{"formula": "Mg3Nb6O11", "sg": "P-3m1", "case": "(01-11) surface, ending in Nb4O5 over Mg, from the bulk band edges", "xc": "hybrid DFT (HSE06)", "electron affinity [eV]": 2.95}
{"formula": "Ba2SmOsO6", "sg": "Fm-3m, #225", "case": "(100) face, top layer SmOsO4, then O, from the bulk band edges", "xc": "DFT (r2SCAN)", "remark": "4f levels left out", "electron affinity [eV]": 2.91}
{"formula": "RbBaTaS4", "sg": "Pnma", "case": "(100) surface, ending in S (out of BaS) over Ba, from the bulk band edges", "xc": "r2SCAN+rVV10", "electron affinity [eV]": 2.03}
{"formula": "KNa2BN2", "sg": "I4/mmm, #139", "case": "(101) face, top layer a half layer of K, then Na, from the bulk band edges", "xc": "DFT (r2SCAN)", "electron affinity [eV]": -0.44}